DFT results

According to r²SCAN+U, BiCoIrO6 (P42nm, No. 102) has a largest spin moment within a sphere of 2.55 μB and a best other order less best altermagnet of -10 meV per magnetic atom.